DFT results

Compound  Case  Functional  Remark  Emission FWHM at 0 K for hole capture in charge state 0 [eV]
monoclinic hafnium oxide  Ta–Sn complex (Ta_{Hf}–Sn_{Hf}), M_tot = 0 μ_B at q = +1, M_tot = 1 μ_B at q = 0, metastable state at q = 0  DFT (r2SCAN)  one charge is never the lowest (negative U); the host also self-traps holes; such values missed their lab check  0.60
C-type yttrium oxide  Ti-for-Y substitution (Ti_{Y}), Y site with 6 O ligands, mean bond length 2.28 Å, net spin moment 0 μB when the charge is +1 and 1 μB when it is 0  DD-r2SCAN  the host also self-traps holes; such values missed their lab check  0.65